Computed values

crystal & system & functional & remark & result \\
\hline
bare Cu(111) & ordered monolayer of the phosphonic acid C8H19O3P (R-PO(OH)2 → RPO3H* + ½ H2, R = octyl), 4.55 molecules per nm², 1 per cell & BEEF-vdW on rev-vdW-DF2 geometries & this kind of calculation missed its lab check; such changes were mostly too negative & work function difference (coated minus uncoated) -0.98 eV \\
clean (0001) facet of α-phase Al₂O₃ & ordered monolayer of the thiol C12H26S (R-SH → RS* + H*, R = dodecyl, H* on a surface anion), 2.56 molecules per square nanometre, with 1 in the computational cell & r2SCAN+rVV10 on rev-vdW-DF2 geometries & this kind of calculation missed its lab check; such changes were mostly too negative & ΔWF upon coating (vacuum-level offset, band bending not included) 1.11 eV \\